Calculated properties

- monoclinic Ga2O3, defect pair of lithium substituting for gallium and sulfur substituting for oxygen, charge +2, at a 6-fold site of Ga and a 4-fold site of O, C1 but nearly Cs symmetry: HSE06 at r2SCAN's lattice mean separation of the defect's sulfur atom from 2 neighbouring oxygen atoms 1.578 Å, shortest Li–O bond length at the defect 1.775 Å
- rhombohedral Bi2Te3 (R-3m), barium substituting for bismuth: HSE06 (remark: a charge may not be stable; a further charge may be stable; this method missed its lab check) highest stable charge q 1 e, lowest stable charge state q -1 e
- amorphous indium zinc oxide with an atomic In:Zn ratio of 1:5, O atom (bonded to 4 Zn; 3.12 Å from the defect) at an O vacancy holding one H (charge +1; as H on metal; the missing O was bonded to 2 In and 2 Zn; nearest metals Zn at 2.0 Å, In at 2.2 Å, Zn at 2.3 Å, In at 2.4 Å and In at 2.8 Å): LAK on r2SCAN geometries (remark: such values missed their lab check; a learned potential made the glass; the sign means little, as η is near 1) C_Q(¹⁷O) -2.90 MHz
- the reaction Al(EtCp)(CH3)* → Al(CH3)* + (EtCp)* on Al-terminated NiAl(100): rev-vdW-DF2 (remark: this method puts whole depositions too far uphill; an adsorbate's ring lies on the surface, and has nearly left its metal) reaction energy E_rxn, non-interacting separate adsorbates -1.21 eV